compound	space group	system	method	remark	formation energy E_f [eV]
La4Zn3Bi8	Fmm2	neutral La on the Zn site (site 1 of 2), 30-atom cell, from the pure elements	vdW-DF3-opt2	doubtful: it includes the strain energy of another functional's geometry	0.93
Au2Zn2In	I4/mmm	neutral vacancy on the In sublattice, 25-atom cell, from the pure elements	DFT-PBEsol	-	0.97
HfCuGaAl	Pmmm	neutral Cu-on-Ga antisite, 32-atom cell, from the pure elements	MACE-MPA-0 (machine-learned potential)	-	0.64
ScInGaN3	C2	neutral O in an interstitial position, 36-atom cell, from the pure elements	DFT-HSE06	doubtful: it includes the strain energy of another functional's geometry	0.17
ordered Hf0.2Ti0.8C	I4/m	neutral vacancy on the C sublattice (next to 1 Hf and 5 Ti), 40-atom cell, from the pure elements	DFT-PBEsol	-	0.73
D019 Mg3Y	-	neutral H in an interstitial position, 24-atom cell, Y-rich	DFT (LDA)	doubtful: it includes the strain energy of another functional's geometry	-0.79
Mg4CdZn3O8	P3m1	neutral vacancy on the O sublattice (site 2 of 8), 48-atom cell, from the pure elements	DFT-PBEsol	-	4.65
TiIrCo2	P4/mmm	neutral vacancy on the Ti sublattice, 32-atom cell, from the pure elements	PET-OMat-S (machine-learned potential)	-	4.42
Nb11W	Immm	neutral vacancy on the Nb sublattice (site 5 of 5), 36-atom cell, Nb-rich	GAM	doubtful: it includes the strain energy of another functional's geometry	4.62
Ba2La2NiTe2O12	R-3	neutral vacancy on the La sublattice, 38-atom cell, from the pure elements	DFT-HSE06	doubtful: it includes the strain energy of another functional's geometry	15.14
Mg2HgZnS4	P3m1	neutral S vacancy (next to 1 Hg and 3 Zn), 32-atom cell, from the pure elements	vdW-DF2	doubtful: it includes the strain energy of another functional's geometry	2.12
Y4PtAu3	Pmm2	neutral Y vacancy (next to 5 Au and 2 Pt), 32-atom cell, from the pure elements	GAM	doubtful: it includes the strain energy of another functional's geometry	2.12
Zn2Cr3AlSe8	R-3m	neutral Cu interstitial, 28-atom cell, from the pure elements	DFT-r2SCAN	-	1.42
CrPd4Au4	I4/mmm	neutral B in an interstitial position, 27-atom cell, from the pure elements	MACE-MPA-0 (machine-learned potential)	not the ground state	-0.18
NbMo3C2N2	P-6m2	neutral Mo vacancy (next to 3 C and 3 N), 32-atom cell, from the pure elements	DFT-HSE06	doubtful: it includes the strain energy of another functional's geometry	4.14
SnPtS2Se2	-	neutral vacancy on the Se sublattice (next to 1 Pt and 2 Sn) in a sheet, 36-atom cell, from the pure elements	PET-OMat-S (machine-learned potential)	-	1.23
YSc7N8	Fm-3m	neutral N vacancy (next to 5 Sc and 1 Y), 32-atom cell, from the pure elements	PET-MAD-S 1.6 (machine-learned potential)	-	4.38
Ga2Te2BrI	Cm	neutral I on the Br site, 36-atom cell, from the pure elements	rVV10	-	0.30
Mg3In2SnO8	Cm	neutral vacancy on the O sublattice (site 6 of 8), 28-atom cell, from the pure elements	DFT (LDA)	doubtful: it includes the strain energy of another functional's geometry	4.05
AgCuIn2Bi2	F222	neutral Ag vacancy, 36-atom cell, from the pure elements	SevenNet-l3i5 (machine-learned potential)	-	-0.03
Ti2VCN2	I4mm	neutral V vacancy, 30-atom cell, from the pure elements	DFT-PBEsol	-	2.62
Rb2PdCl3I	Amm2	neutral Rb vacancy, 28-atom cell, from the pure elements	MACE-MPA-0 (machine-learned potential)	-	3.47
InAl3As3Sb	C2	neutral vacancy on the As sublattice (next to 2 Al and 2 In), 48-atom cell, from the pure elements	optB88-vdW	doubtful: it includes the strain energy of another functional's geometry	2.56
Zr3NbC4	Cmmm	neutral vacancy on the C sublattice (next to 1 Nb and 5 Zr), 32-atom cell, from the pure elements	DFT-PBEsol	-	0.95